First-principles data

1. monoclinic HfO2 (P21/c), C on O's site next to Y on Hf's site, charge 0, at a 3-fold site of O, C1 symmetry: HSE06 at r²SCAN's lattice C–O bond length at the defect 1.463 Å
2. (2×2)-O/Ru(0001) (0.25 ML, hcp hollow), C atom (in C8H10O2Ru; bonded to O and Ru, and to 3 Ru of the surface; one of 2 alike) of the adsorbed product of the step Ru(dmbd)(CO)3 → Ru(dmbd)(CO)2* + CO* (dmbd = 2,3-dimethylbutadiene), adsorbed at an areal density of 0.99/nm²: r²SCAN+rVV10 (remark: the product may have lower forms) C–O bond length 1.24 Å, C–Ru bond length 1.96 Å, shortest C(adsorbate)–Ru(surface) bond length 2.18 Å, d_max(C–Ru_surf) 2.26 Å, Δz above the uppermost heavy atom of the adsorbate-free surface 0.5 Å
3. bare Ir(111), C atom (in CO; bonded to O, and to Ir of the surface; one of 2 alike) of reacted Mo(CO)6 (split into C4MoO4 (on Ir) and 2 × CO (on Ir)), coverage 0.98 per nm²: r²SCAN+rVV10 (remark: other products may be lower) C–O bond length 1.15 Å, distance from adsorbate C to the bonded surface Ir atom 1.84 Å, Δz above the uppermost heavy atom of the adsorbate-free surface 2.0 Å
4. low quartz (silica), carbon at the oxygen position, defect charge +2, C1 point symmetry: RPBE at r²SCAN's lattice (remark: further local modes may be missing) C–O bond length at the defect 1.280 Å